Computed values

Compound, Symmetry, System, Theory, Remark, Result
wz-GaN with a cation-site Lu concentration of 8.33%, -, "(0001) growth plane, +3% biaxial strain, disorder represented by a single quasi-random Ga44Lu4N48 supercell", DFT-PBEsol, not checked against measurements, "κ_⊥ (static, perpendicular to c, fixed strain) 11.47; static relative permittivity ε_r along c at constant strain 12.68"
IGZO (InGaZnO4), P2/m, "Zn on the Ga site (Zn_Ga), Ga and Zn ordered in rows, charge +1, spin 1, about Cs symmetry, nucleus: Zn with 4 O at 1.94 to 1.99 Å, 2.47 Å from the atom with the most spin, mean of 2 alike", DFT-HSE06, the isotropic part lacks core polarization, smallest-magnitude principal value of the ⁶⁷Zn hyperfine tensor -9.70 MHz; ⁶⁷Zn HFC tensor eigenvalue of intermediate magnitude -13.9 MHz; zinc-67 hyperfine interaction along the principal axis of strongest coupling -14.2 MHz
TiCl4/TiO2-terminated tetragonal SrTiO3(001) (clean), -, "coverage 0.83 per nm², reacted: split into Ti (on O and Sr) and 4 × Cl (on Ti), 4 Ti-Cl bonds opened", rev-vdW-DF2//r2SCAN+rVV10, not checked against measurements; the real surface's reconstruction is left out; other products may be lower, energy change on reactive adsorption of the gas-phase molecule (negative if exothermic) -3.88 eV
Ir, Fm-3m, "free-standing 0.68 nm thick (110) film, 5 atomic layers, with 9.5 O atoms/nm² adsorbed in an ordered layer on the top face, 300 K, current along [1-10]", DFT-r2SCAN, not checked against measurements, "conductance per unit width in the ballistic limit 10.2 G₀/nm; ballistic electrical conductance divided by cross-section area 1.16 ×10¹⁵ S/m²; ballistic conductance per unit area normalised by its bulk value 0.580; relative conductivity σ/σ_bulk (constant-τ approximation, same τ for both) 0.349"
S substituting for Si at the (110) twin boundary in MnP-type NiSi, -, 1.47 solute atoms per nm², r2SCAN + Landauer transport, this method missed its lab check on pure metals' clean boundaries; may not be converged, "added area-specific resistance vs. the undoped boundary 0.19 fΩ m²; Sharvin-corrected specific resistance 1.36 fΩ m²; average probability of electron reflection 45.1 %; area-normalised Landauer conductance, G/A 0.3326 ×10¹⁵ S/m²"
gas-phase dissociative attachment (e + MoO(OH)2 → OH⁻ + MoO(OH)), -, -, ωB97M-V//ωB97X-D3(BJ), not checked against measurements; a ground state's spin is unsure, thermochemical threshold at 0 K 2.69 eV
AlH2(N(CH3)2) adsorption on Al/Co-terminated CoAl(110), -, -, rev-vdW-DF2, this method missed its lab check on binding energies, harmonic Gibbs free energy of adsorption at 10 Pa and 200 °C -2.34 eV; harmonic Gibbs free energy of adsorption at 10 Pa and 300 °C -2.10 eV; harmonic Gibbs free energy of adsorption at 10 Pa and 400 °C -1.86 eV
the gas-phase dissociative ionization e⁻ + B2(OH)4 → HOBB(OH)2⁺ + OH + 2 e⁻, -, parent molecule: tetrahydroxydiboron, ωB97M-V//ωB97X-D3(BJ), not checked against measurements; a structure keeps a stray imaginary mode, thermochemical threshold at 0 K 12.35 eV